First-principles data

crystal & symmetry & functional & result \\
\hline
(NH4)4HgBr6 & P4/mnc & r2SCAN+rVV10 & 2p orbital population per N atom (occupied states) 4.2; occupied N 2p band centre relative to the VBM -7.92 eV; 1s orbital population per H atom (occupied states) 0.5; occupied H 1s band centre relative to the VBM -7.92 eV; 5d orbital population per Hg atom (occupied states) 9.9; occupied Hg 5d band centre relative to the VBM -5.53 eV \\
Ca-Zn-Ga compound Ca6Zn2Ga & Immm & r2SCAN & volume 30.4 Å³/atom \\